First-principles data

an extra Au atom in amorphous Ru37Ta37N26, relaxed from the largest voids, mean over sites by r2SCAN (remark: this method missed its lab check; a learned potential made the glass; single hops understate the barrier to diffusion) => barrier of the easiest single hop 1.60 eV, solution energy at the easiest hop's saddle (against bulk Au) 3.11 eV
an extra Si atom in amorphous W4N, relaxed from the largest voids, mean over sites by PBEsol on r2SCAN geometries (remark: the same calculation in r2SCAN missed its lab check; a learned potential made the glass; some hops don't start from their lowest state; other atoms move most in some hops; single hops understate the barrier to diffusion) => barrier of the easiest single hop 1.46 eV, solution energy at the easiest hop's saddle (against bulk Si) 1.59 eV